Zr₄PtCd (P4/mmm, tetragonal)
functional: GGA-PBEsol
ΔH_f: -0.42 eV/atom

LuCuAl (P-62m, hexagonal)
functional: r2SCAN+rVV10
magnetic moment per atom: 0.00 μ_B/atom

Cu2In3Pb (Pmma)
functional: a learned potential, at 300 K with vibrations, on a structure that the potential relaxed and DFT didn't
MLIP atomic volume at 300 K with phonon contributions: 21.87 Å³/atom

calcite-type CdCO₃
functional: r²SCAN
density: 4.98 g/cc
signed distance to the hull of all other phases (positive above): -186 meV/atom
atomisation energy per atom: 4.95 eV/atom
observed: density = 5.03 g/cm³ (otavite)

MoTc (Pm-3m, cubic)
functional: r²SCAN
density: 10.73 g/cc
signed distance to the hull of all other phases (positive above): 71 meV/atom
atomisation energy per atom: 5.88 eV/atom
DOS at E_F: 1.12 per eV per atom

Y₄PtTe₃ (Pm-3m, cubic)
functional: r²SCAN
width of the photon-energy interval showing hyperbolic behaviour: 0.00 eV
CIE 1976 a,b chroma: 29
CIELAB lightness: 52
CIELAB a*: 14
CIE b*: -26
minimum plasma frequency over polarization directions: 3.35 eV

ZrTeSe (P3m1, trigonal)
functional: optB86b-vdW
density: 5.98 g/cc
signed distance to the hull of all other phases (positive above): 2 meV/atom
DOS at E_F: 0.22 per eV per atom

Mg₂CdIn (Fm-3m, cubic)
functional: r²SCAN
magnetic moment per atom: 0.00 μ_B/atom